Simulation summary

PBE+U gives CdCr4O9 (P4/n, No. 85) a net magnetic moment of 0.57 μB per atom.